Simulation summary

We ran DFT (LDA) on ordered Ga0.8Al0.2P0.4As0.6 (R3m) and found that its lattice constant a is 3.914 Å, its lattice constant c is 47.89 Å, its density is 4.645 g/cm³, its mean distance to the nearest neighbour is 2.383 Å and its shortest distance between two atoms is 2.345 Å. When As substituting for Se (site 4 of 5) in Hf3SSe5 (P3m1) (20% As) is calculated with PBE+D3(BJ), the lattice constant a is 3.643 Å, the lattice constant c is 18.02 Å, the mean distance from the doped site to its 3 nearest neighbours is 2.726 Å and the change in volume per atom is -3.049 %. We ran PBE+D3(BJ) on ordered WS0.5Se1.5 (P3m1) and found that its lattice constant a is 3.245 Å and its lattice constant c is 12.61 Å. We ran DFT (PBEsol) on Pb3S2Se (I4/mmm) and found that its lattice constant a is 4.232 Å, its lattice constant c is 17.87 Å, its density is 7.933 g/cm³, its mean distance to the nearest neighbour is 2.944 Å and its mean distance from Pb to its 6 nearest neighbours is 2.988 Å. When the point defect Nb(Ti) in C54 titanium disilicide (with 12.5% niobium) is calculated with DFT (r2SCAN), the lattice constant a is 4.790 Å, the lattice constant b is 8.244 Å, the lattice constant c is 8.541 Å, the mean distance from the doped site to its 10 nearest neighbours is 2.695 Å and the change in volume per atom is 0.455 %. We ran PBE+D3(BJ) on the point defect Br(Se) in S5SeSn3 (P3m1) (1-in-4 replacement) and found that its lattice constant a is 3.702 Å, its lattice constant c is 17.67 Å, its mean distance from the doped site to its 3 nearest neighbours is 2.869 Å and its change in volume per atom is 0.643 %. When Li substituting for Zn in ZnGeN2 (R-3m) (1 in 7) is calculated with DFT (r2SCAN), the lattice constant a is 2.955 Å, the lattice constant c is 15.00 Å, the mean distance from the doped site to its 6 nearest neighbours is 2.243 Å and the change in volume per atom is -0.743 %. When HfS4Sn (P-3m1) is calculated with PBE+D3(BJ), the lattice constant a is 3.636 Å and the lattice constant c is 11.59 Å. When SbScSeTe2 (R3m) is calculated with PBE+D3(BJ), the lattice constant a is 4.056 Å, the lattice constant c is 29.20 Å, the density is 5.996 g/cm³, the mean distance to the nearest neighbour is 2.861 Å and the mean spacing of the layers is 9.735 Å. We ran DFT (r2SCAN) on the point defect Te(Sb) in ordered Ga0.5Al0.5Sb0.5As0.5 (R3m) (1-in-7 replacement) and found that its lattice constant a is 4.176 Å, its lattice constant c is 20.64 Å, its mean distance from the doped site to its 4 nearest neighbours is 2.708 Å and its change in volume per atom is 0.592 %. We ran DFT (PBEsol) on BaCd2P2 (C2/m) and found that its lattice constant a is 7.564 Å, its lattice constant b is 4.369 Å, its lattice constant c is 7.467 Å, its density is 5.707 g/cm³, its mean distance to the nearest neighbour is 2.751 Å and its mean distance from Ba to its 6 nearest neighbours is 3.206 Å. When CoFe3Ni8 (Pmmm) is calculated with DFT (PBE), the lattice constant a is 3.526 Å, the lattice constant b is 3.573 Å and the lattice constant c is 10.57 Å. We ran DFT (PBEsol) on the point defect Y(Li) (site 1 of 2) in 9R metallic lithium (1-in-48 replacement) and found that its lattice constant a is 3.075 Å, its lattice constant c is 22.68 Å, its mean distance from the doped site to its 12 nearest neighbours is 3.202 Å and its change in volume per atom is 1.165 %. When yttrium niobate (P2_1) is calculated with DFT (PBEsol), the lattice constant a is 5.158 Å, the lattice constant b is 5.177 Å, the lattice constant c is 5.333 Å, the density is 5.788 g/cm³, the mean distance to the nearest neighbour is 2.016 Å and the β of the conventional cell is 98.01 °. In experiments on YNbO4 (C2/c), the density is 5.52 g/cm³. When N substituting for O (next to 2 Hf) in HfZrO4 (P-4m2) (under -1% of biaxial strain in the (001) plane, 12.5% N) is calculated with DFT (PBEsol), the lattice constant a is 3.533 Å, the lattice constant c is 5.209 Å, the mean distance from the doped site to its 2 nearest neighbours is 2.136 Å and the change in volume per atom is 0.416 %. When O6RuSr2Zr (I4/m) is calculated with DFT (r2SCAN), the lattice constant a is 5.667 Å and the lattice constant c is 8.123 Å. When the point defect Pt(Ni) (next to 5 Co, 2 Ge, 3 Ni and 3 Si) in ordered CoNiSi0.5Ge0.5 (Pm) (with 12.5% platinum) is calculated with DFT (PBE), the lattice constant a is 5.151 Å, the lattice constant b is 3.769 Å, the lattice constant c is 7.171 Å, the mean distance from the doped site to its 13 nearest neighbours is 2.642 Å and the change in volume per atom is 2.383 %. We ran DFT (r2SCAN) on the point defect N(B) in perovskite-type BLaRh3 (1-in-8 replacement) and found that its lattice constant a is 4.255 Å, its mean distance from the doped site to its 6 nearest neighbours is 2.098 Å and its change in volume per atom is -0.171 %. We ran PBE+D3(BJ) on VSnSe4 (P2/m) and found that its lattice constant a is 5.707 Å, its lattice constant b is 3.531 Å and its lattice constant c is 6.668 Å. When AlAsGaN (P3m1) is calculated with DFT (PBE), the lattice constant a is 3.616 Å, the lattice constant c is 6.028 Å, the density is 4.515 g/cm³, the mean distance to the nearest neighbour is 2.077 Å and the shortest distance between two atoms is 1.890 Å. We ran DFT (PBE) on Nb2W3Mo2 (Fmm2) and found that its lattice constant a is 3.201 Å, its lattice constant b is 4.532 Å and its lattice constant c is 31.93 Å. When the point defect Si(As) (site 1 of 2) in As2Ga3N (P3m1) (1-in-8 replacement) is calculated with DFT (LDA), the lattice constant a is 3.689 Å, the lattice constant c is 9.237 Å, the mean distance from the doped site to its 4 nearest neighbours is 2.317 Å and the change in volume per atom is -0.629 %. When mercuric selenide (P3_221) is calculated with DFT (PBE), the lattice constant a is 4.488 Å, the lattice constant c is 9.958 Å, the density is 8.018 g/cm³, the mean distance to the nearest neighbour is 2.541 Å and the shortest distance between two atoms is 2.541 Å. As measured, HgSe (sphalerite, F-43m) has a density of 8.25 g/cm³. We ran DFT (PBEsol) on AsGaIn3N3 (Amm2) and found that its lattice constant a is 3.644 Å, its lattice constant b is 7.246 Å, its lattice constant c is 10.37 Å, its density is 6.442 g/cm³, its mean distance to the nearest neighbour is 2.123 Å and its mean distance from In to its 3 nearest neighbours is 2.207 Å.